Computed values

We ran DFT-PBEsol on UGe2 (Cmmm) (+1.5% biaxial strain in the (100) plane) and found that its volume is 19.5 Å³/atom.